DFT results

Within DD-PBE0 on HSE06 geometries, a vacancy of In next to a vacancy of P in zinc-blende InP [F-43m] (charge +1, spin 1/2, about Cs symmetry, nucleus: In with 4 P at 2.52 to 2.62 Å, 6.36 Å from the atom with the most spin, mean of 2 alike) (remark: the isotropic part lacks core polarization) is found to have a ¹¹⁵In isotropic hyperfine constant of 35.0 MHz and a ¹¹⁵In anisotropic HF coupling A_aniso (A∥ = A_iso + 2A_aniso) of 4.85 MHz.